AlI5NbSe2 (C2/m); r2SCAN+rVV10; shear modulus 9 GPa; Young's modulus 21 GPa